{"formula": "amorphous phase of In-Ga-Zn-O with 2:1:2 cation stoichiometry", "case": "Zn atom (bonded to 4 O; 3.52 Å from the defect) at an O vacancy (charge +2; the missing O was bonded to 2 In, 1 Ga and 1 Zn; nearest metals Zn at 1.9 Å, Ga at 2.0 Å, In at 2.4 Å, In at 2.6 Å and Ga at 3.3 Å)", "xc": "r2SCAN", "remark": "such values missed their lab check; a learned potential made the glass", "quadrupole coupling C_Q of ⁶⁷Zn [MHz]": 33.5, "field-gradient asymmetry η": 0.56}
{"formula": "α-Al2O3 (0001) (hydroxylated, bridging OH: 15.3 nm⁻²)", "case": "F atom (in F4Mo; bonded to Mo; accepting an H bond from O; one of 4 alike) of the adsorbed product of the step O-H* + O-MoF5* → (O)2MoF4* + HF (earlier: MoF6 binds at O-H and loses F as HF), adsorbate coverage of 0.73 per nm²", "xc": "r²SCAN on r²SCAN+rVV10 geometries", "remark": "the product may have lower forms", "Bader charge of F (ground state) [e]": -0.65, "Bader charge of F (with the core hole, counting its charge) [e]": 0.01, "adsorbate's gain of Bader electrons with the core hole (which overstates the charge transfer)": 0.36, "range of the initial-state F 1s shifts over the like atoms (highest less lowest) [eV]": 0.41}
{"formula": "SiH2(GeH3)–GeH3 + H2O (aqueous Si–Ge cleavage assisted by NH3, SiGe cluster model)", "case": "microsolvated by 3 extra waters, 1 mol/L etchant, associative route, not the most favorable path found", "xc": "ωB97M-V/C-PCM//B3LYP-D4", "remark": "this method missed its lab check; rough, as a constrained structure stands in for a saddle; ωB97M-V's barriers for Ge and SiGe are far above those from measured etch rates", "Gibbs energy barrier at 25 °C (largest rise from the reactants or any minimum reached first) [kJ/mol]": 79.8}
{"formula": "β-Ga2O3", "sg": "C2/m", "case": "As on O's site, on the O site with 4 Ga neighbours at a mean 2.01 Å, net spin 0 μB at charge +3 and 1 μB at charge +2, in a metastable form at charge +2", "xc": "HSE06", "remark": "it has rearranged away from the named sites; one charge is never the lowest (negative U); the host also self-traps holes; such barriers missed their lab check, and real ones can be far lower", "classical capture barrier from the configuration-coordinate curves (hole capture at charge +2) [eV]": 0.51}
{"formula": "BaPt4Ge12", "sg": "Im-3", "case": "r2SCAN-relaxed structure", "xc": "r²SCAN + Boltzmann transport with a constant mean free path", "remark": "this method missed its lab check", "ordinary weak-field Hall coefficient at 295 K (negative if electron-like) [×10⁻¹⁰ m³/C]": 4.51}
{"formula": "non-crystalline In-Zn oxide of metal composition In:Zn = 5:1", "case": "In atom (neighbours O at 2.08, 2.13, 2.15, 2.18 and 2.21 Å; H at 1.89 Å; nearest metal Zn at 3.13 Å; 1.89 Å from the defect) at an O vacancy holding one H (charge +1; as H on metal; the missing O was bonded to 4 In; nearest metals In at 2.2 Å, In at 2.3 Å, In at 2.5 Å, In at 2.7 Å and Zn at 2.9 Å)", "xc": "HSE06 ΔSCF on r²SCAN geometries", "remark": "not checked against measurements; a learned potential made the glass; without the cell's charged background, about 0.2 eV higher per unit of positive charge", "core-level In 3d binding-energy shift (relative to its element's mean in the defect-free film) [eV]": -0.25}
{"formula": "the reaction CNH2* → NH2* + C* on N-terminated ε-TaN(10-11)", "xc": "optB88-vdW//rev-vdW-DF2", "remark": "not checked against measurements", "reaction energy (each species adsorbed separately) [eV]": -0.73}
{"formula": "gas-phase reaction ReCp(vtms)(CO)2 → ReCp(CO)2 + SiMe3(vinyl)", "case": "vtms: vinyltrimethylsilane", "xc": "ωB97M(2)//PBE0-D3(BJ)", "remark": "not checked against measurements", "bond dissociation enthalpy at 298 K [kJ/mol]": 239.4}
{"formula": "SiF3N(CH3)2 adsorbed on C54-TiSi2(111) with Si termination", "xc": "rev-vdW-DF2", "C-N bond length within the adsorbate [Å]": 1.47, "N-Si bond length within the adsorbate [Å]": 1.71, "longest Si-F bond length within the adsorbate [Å]": 1.59}
{"formula": "hexagonal molybdenum ditelluride", "case": "W_{Mo} center", "xc": "r²SCAN+rVV10 with HSE06 band edges", "remark": "a further charge may be stable", "only stable charge [e]": 0.00}
{"formula": "wurtzite GaN with Sc on 8.33% of the cation sites", "case": "(0001) film at -1% biaxial strain, one quasi-random Ga44Sc4N48 cell, lowest unconstrained path found for polarization reversal in 48 formula units", "xc": "r²SCAN+rVV10", "remark": "not checked against measurements", "switching barrier [meV per formula unit]": 114.5}
{"formula": "Si nitride Si-N scission by HF (Si(NH2)2F-NH2 cluster, aqueous phase)", "case": "associative pathway, 3 additional explicit waters, etchant concentration 1 mol/L", "xc": "PBE0-D3(BJ)/SMD//B3LYP-D4", "remark": "this method missed its lab check; ωB97M-V's Si-N barriers are far below those from measured etch rates", "Gibbs energy barrier at 25 °C (largest rise from the reactants or any minimum reached first) [kJ/mol]": 30.4, "log10 of the Eyring rate per bond in s⁻¹ (25 °C, 1 mol/L of etchant)": 7.5}
{"formula": "gaseous BMe(CH2tBu)", "case": "name: methyl(neopentyl)boron", "xc": "ωB97M-V//ωB97X-D3(BJ)", "remark": "not checked against measurements", "adiabatic electron affinity [eV]": 0.22}
{"formula": "layered hexagonal (held flat) Al0.67Sc0.33N with B on 16.7% of the cation sites", "case": "clamped to the wurtzite phase's (0001) plane at -3% biaxial strain, one quasi-random Al24Sc16B8N48 cell", "xc": "HSE06 on r²SCAN+rVV10 geometries", "remark": "not checked against measurements", "highest filled level relative to the wurtzite film's (aligned at the anions) [eV]": -0.06, "lowest empty level relative to the wurtzite film's (aligned at the anions) [eV]": 0.05}
{"formula": "a-ZrSiO4", "case": "one He atom, diffusion-path bottleneck for a single cell, surrounding ring of 3 Zr, 2 Si and 5 O, nearest atom of the undisturbed glass 1.99 Å from the centre, closest gas–glass pair He–O at 2.15 Å, evaluated at the transition state", "xc": "r²SCAN+rVV10", "remark": "a learned potential made the glass", "harmonic wavenumber of the guest with the glass held still (highest mode) [cm-1]": 640, "harmonic wavenumber of the guest with the glass held still (2nd highest mode) [cm-1]": 360}
{"formula": "a Ga dangling bond (backed by three N) near the interface of SiO2 on GaN(1-100)", "case": "0.7 Å into the GaN from interface 1, total charge 0, reaction: Ga• + H2 → Ga-H + H", "xc": "r²SCAN+rVV10", "remark": "one path at one site in one model; a doubtful saddle; no saddle lies above both ends; not checked against measurements", "energy of the transition state relative to the neutral dangling bond alone and H2 in the gas [eV]": 1.22}